First-principles data

We ran r2SCAN+U shifted to the HSE06 gap on BiCrGeO5 (P-1, no. 2) and found that its n(589 nm) at 51° from the a axis is 2.20, its refractive index at 37° from [001] at a wavelength of 589 nm is 2.22 and its refractive index n at 37° from [010] (λ = 589 nm) is 2.26. When RbLiOsCl6 (P312, no. 149) is calculated with r2SCAN+rVV10 shifted to the HSE06 gap, the ordinary refractive index at 589 nm is 1.67 and the refractive index n_c at 589 nm is 1.86. We ran r2SCAN+rVV10 shifted to the HSE06 gap on K6Na3GaP4 (P63/mmc) and found that its ordinary refractive index at 589 nm is 3.02 and its refractive index n_c at 589 nm is 2.51. When KErSnI6 (P312, no. 149) is calculated with r2SCAN+rVV10 shifted to the HSE06 gap, the ordinary refractive index at 589 nm is 2.30 and the refractive index n_c at 589 nm is 2.19. When Cs3Rb3Te2Se4 (P-62m, no. 189) is calculated with r2SCAN+rVV10 shifted to the HSE06 gap, the ordinary refractive index at 589 nm is 1.90 and the refractive index n_c at 589 nm is 2.41. When BaZn(TeO3)Cl2 (Pnma, no. 62) is calculated with r2SCAN shifted to the HSE06 gap, the RI at 589 nm (along a) is 1.86, the n_b(589 nm) is 1.85 and the refractive index n_c at 589 nm is 1.84. We ran r2SCAN shifted to the HSE06 gap on BaLaCuS3 (Pnma) and found that its RI at 589 nm (along a) is 2.59, its n_b(589 nm) is 2.70 and its refractive index n_c at 589 nm is 2.72. We ran r2SCAN+U shifted to the HSE06 gap on KNi2O4 (P-1, no. 2) and found that its principal refractive index at 589 nm (axis nearly normal to the ab plane) is 2.16, its refractive index n at 16° from [010] (λ = 589 nm) is 2.67 and its n(589 nm) at 19° from the a axis is 2.88. When C17H11ClO2 (P2_1, no. 4) is calculated with r2SCAN+rVV10 shifted to the HSE06 gap, the n(589 nm) at 20° from the a axis is 1.83, the n_b(589 nm) is 1.87 and the refractive index at 20° from [001] at a wavelength of 589 nm is 2.23. We ran r2SCAN+U+rVV10 shifted to the HSE06 gap on RbPbMn2Cl8 (P-3, no. 147) and found that its ordinary refractive index at 589 nm is 1.65 and its refractive index n_c at 589 nm is 1.93. We ran r2SCAN+rVV10 shifted to the HSE06 gap on ZnTe (P6_422, no. 181) and found that its ordinary refractive index at 589 nm is 3.56 and its refractive index n_c at 589 nm is 3.92. Experiment gives ZnTe (F-43m) a refractive index of 3.1 (300 K, near the band gap, on its long-wavelength side). Experiment gives ZnTe (sphalerite, F-43m) a refractive index of 2.71 (298 K, average between LO phonon and gap (n infinity)). We ran r2SCAN shifted to the HSE06 gap on GaSbO4 (Cmmm, no. 65) and found that its RI at 589 nm (along a) is 1.98, its n_b(589 nm) is 1.93 and its refractive index n_c at 589 nm is 2.01. When Ba5TaN5 (Pbcm, no. 57) is calculated with r2SCAN shifted to the HSE06 gap, the RI at 589 nm (along a) is 2.72, the n_b(589 nm) is 2.74 and the refractive index n_c at 589 nm is 2.71. We ran r2SCAN+U shifted to the HSE06 gap on Ag2GaCrF8 (Cmmm) and found that its RI at 589 nm (along a) is 1.64, its n_b(589 nm) is 1.55 and its refractive index n_c at 589 nm is 1.61. When RbIO3 (R3m) is calculated with r2SCAN shifted to the HSE06 gap, the ordinary refractive index at 589 nm is 1.99 and the refractive index n_c at 589 nm is 1.78. When GdYS2F2 (P4mm, no. 99) is calculated with r2SCAN shifted to the HSE06 gap, the ordinary refractive index at 589 nm is 2.52 and the refractive index n_c at 589 nm is 2.28. We ran r2SCAN shifted to the HSE06 gap on TlTc(SO4)2 (R-3, no. 148) and found that its ordinary refractive index at 589 nm is 1.87 and its refractive index n_c at 589 nm is 1.82. We ran r2SCAN+rVV10 shifted to the HSE06 gap on Ag(NH3)CN (Pbcm, no. 57) and found that its RI at 589 nm (along a) is 1.96, its n_b(589 nm) is 2.01 and its refractive index n_c at 589 nm is 2.05. We ran r2SCAN shifted to the HSE06 gap on Ba2NpO3N (Immm, no. 71) and found that its RI at 589 nm (along a) is 2.38, its n_b(589 nm) is 2.07 and its refractive index n_c at 589 nm is 2.10. We ran r2SCAN shifted to the HSE06 gap on YSb3O9 (P2_1/m, no. 11) and found that its refractive index at 21° from [001] at a wavelength of 589 nm is 1.97, its n_b(589 nm) is 1.99 and its n(589 nm) at 25° from the a axis is 2.02. When K5AgBi2 (R-3m, no. 166) is calculated with r2SCAN shifted to the HSE06 gap with spin–orbit coupling, the ordinary refractive index at 589 nm is 3.04 and the refractive index n_c at 589 nm is 3.53. When Ba2Hf3S8 (C2/m) is calculated with r2SCAN+rVV10 shifted to the HSE06 gap, the n(589 nm) at 6° from the a axis is 2.51, the principal refractive index at 589 nm (axis nearly normal to the ab plane) is 2.62 and the n_b(589 nm) is 2.66. When CuC2S2O6F6 (P-1, no. 2) is calculated with r2SCAN+rVV10 shifted to the HSE06 gap, the refractive index at 33° from [001] at a wavelength of 589 nm is 1.50, the refractive index n at 55° from [010] (λ = 589 nm) is 1.56 and the n(589 nm) at 21° from the a axis is 1.59. When Ba2LaRuO6 (C2/m) is calculated with r2SCAN shifted to the HSE06 gap, the n_b(589 nm) is 2.33, the refractive index n_c at 589 nm is 2.35 and the refractive index at 589 nm normal to the bc plane is 2.38.